NbV3Ni8 in Immm, +1% biaxial strain parallel to (001) by DFT-PBEsol → V/N 12 Å³/atom
MgHfAs2 in R-3m by r²SCAN+SOC → V/N 21 Å³/atom